Calculated properties

We ran a mean-field microkinetic model on optB88-vdW//rev-vdW-DF2 (worse than guessing on published processes) on two-step (AB) thermal ALD of Mo on single-crystal Mo(111), A = Mo(CO)6, B = NH3 (doses: 10 Pa for 2 s then 100 Pa for 10 s, with 5 s purges) (remark: this model missed its lab check; the model has no sink for the precursor's carbon, so any that stays limits growth; saturation is unsure, as dense layers rebuild the surface; unlimited, CVD-like growth from an endless supply of gas, with solid C favoured; the precursor alone deposits more if its residues can form a compound) and found that its net Mo growth per cycle (300 °C) is 4100 atoms/nm² and its net Mo growth per cycle (400 °C) is 4700 atoms/nm².
When thermal ALD of MoSi2 on Si-terminated hexagonal MoSi2(10-11) from MoBr4, then SiH3N(CH3)2 (doses: 10 Pa for 2 s then 100 Pa for 10 s, with 5 s purges) is calculated with a mean-field microkinetic model on r²SCAN+rVV10//rev-vdW-DF2 (worse than guessing on published processes) (remark: this model missed its lab check; growth from the precursor alone may be false; some by-products' volatility is assumed; saturation is unsure, as dense layers rebuild the surface; no growth of MoSi2, with solid MoBr2 favoured; that may be false, as this functional puts deposition too far uphill), the net Mo growth per cycle (100 °C) is 0.00 atoms/nm² and the net Si growth per cycle (100 °C) is 0.00 atoms/nm².
When the thermal ALD process for Mo5Si3 with MoCl4 as the first precursor and Si3H8 as the second reactant on Si-terminated Mo5Si3(110) (doses: 10 Pa for 2 s then 100 Pa for 10 s, with 5 s purges) is calculated with a mean-field microkinetic model on optB88-vdW//rev-vdW-DF2 (worse than guessing on published processes) (remark: this model missed its lab check; some by-products' volatility is assumed; no growth of Mo5Si3; that may be false, as this functional puts deposition too far uphill), the net Mo growth per cycle (100 °C) is 0.00 atoms/nm², the net Si growth per cycle (100 °C) is 0.00 atoms/nm², the net Mo growth per cycle (200 °C) is 0.00 atoms/nm², the net Si growth per cycle (200 °C) is 0.00 atoms/nm², the net Mo growth per cycle (300 °C) is 0.058 atoms/nm² and the net Si growth per cycle (300 °C) is 0.12 atoms/nm².
When thermal ALD of Mo2N on Mo/N-terminated β-Mo2N(001) from Mo((CH3)3CN)2(N(CH3)2)2, then H2, then NH3 (doses: 10 Pa for 2 s then 100 Pa for 10 s then 100 Pa for 10 s, with 5 s purges) is calculated with a mean-field microkinetic model on r²SCAN+rVV10//rev-vdW-DF2 (worse than guessing on published processes) (remark: this model missed its lab check; the model lacks some of a nitride's states, so a lack of growth may be false; the model has no sink for the precursor's carbon, so any that stays limits growth; saturation is unsure, as dense layers rebuild the surface; self-limited growth, off the film's composition, with solid C favoured), the net Mo growth per cycle (400 °C) is 0.18 atoms/nm² and the net N growth per cycle (400 °C) is 0.18 atoms/nm².